Computed values

| Compound | Symmetry | Case | Functional | Remark | net magnetic moment μ [μB per atom] |
|---|---|---|---|---|---|
| tetragonal intermetallic CoPt₂Pd(110) surface | P4/mmm | slab thickness = 5.7 Å | r2SCAN meta-GGA | - | 0.80 |
| tetragonal intermetallic Co₄Cu(110) surface | I4/m | slab thickness = 11.7 Å | r2SCAN+rVV10 | - | 1.51 |
| intermetallic MnNi₂Al₃ | - | (110) thin film, ≈8 Å thick, Al → Ga substitution at the outermost Al sites | GGA-PBEsol | - | 0.45 |
| tetragonal intermetallic Pd₃NiCu₂(110) surface | P4/mmm | slab thickness = 6.2 Å | HSE06 hybrid DFT | - | 0.29 |
| tetragonal intermetallic Co₂Al₃(001) surface | I4/mmm | slab thickness = 14.1 Å | v2-sregTM | - | 0.25 |
| hexagonal intermetallic IrNi₅(101̄0) surface | P6̄2m | slab thickness = 3.8 Å | DFT-LDA | - | 0.59 |
| cubic titanium aluminum carbide (Ti₆Al₂C) | Fm3̄m | (111) face, slab thickness = 4.7 Å | r2SCAN meta-GGA | - | 0.88 |
| tetragonal intermetallic ScCr₂Ga₄(101) surface | I4/mmm | slab thickness = 3.9 Å | r2SCAN meta-GGA | doubtful: the cell's symmetry or starting geometry may have kept it from a lower structure | 0.15 |
| MoMnGaC | P-3m1 | (11-20) surface, 7.4 Å film | r2SCAN meta-GGA | - | 0.74 |
| iron metagermanate clinopyroxene(001) surface | - | slab thickness = 5.0 Å | r2SCAN meta-GGA | - | 0.80 |
| monoclinic niobium manganese sulfide (NbMn₂S₆) | C2/m | - | r2SCAN+rVV10 | - | 0.58 |
| rhombohedral chromium diboride(112̄0) surface | R3̄m | slab thickness = 5.8 Å | r2SCAN meta-GGA | - | 0.21 |
| tetragonal intermetallic VGa₃(100) surface | I4/mmm | slab thickness = 3.7 Å | DFT-LDA | - | 0.59 |
| orthorhombic intermetallic Mn₃Ga₂Al(100) surface | Cmmm | slab thickness = 5.7 Å | HSE06 hybrid DFT | - | 1.92 |
| tetragonal KNaEuNbO₅(100) surface | P4/nmm | slab thickness = 11.3 Å | HSE06 hybrid DFT | - | 0.67 |
| tetragonal intermetallic Ti₃Fe₄Ga(110) surface | P4/mmm | slab thickness = 4.1 Å | r2SCAN meta-GGA | doubtful | 0.57 |